formula	space group	theory	remark	formation energy referenced to the Im-3m phases of LiSr4Ta3O12 and LiSr4Nb3O12 [meV/atom]
LiSr4TaNb2O12	I4/mmm	r2SCAN	doubtful: the cell and its end members may not have kept one structure	-0.282